crystal & space group & case & theory & remark & result \\
\hline
SrLaVO4 & I4mm & - & DFT-PBEsol & - & bulk modulus B 156 GPa \\
CdLaAu2Zn2 & #164 & uniaxial strain ε = +1.5% along [11-20] & DFT-r2SCAN & - & a 4.504 angstrom; unit cell dimension c 7.038 angstrom; ρ 10.32 g cm⁻³; average nearest-neighbour interatomic distance 2.763 angstrom; shortest La nearest-neighbour distance 3.238 angstrom; longest La bond length in the first coordination shell 3.519 angstrom \\
SbF3 & #40 & - & rev-vdW-DF2 & - & median photon energy hν for optical transitions 7.237 eV \\
PbSbF5 & Cc & - & rev-vdW-DF2 & doubtful & hole eff. mass (directional harmonic avg.) 3.897 m0 \\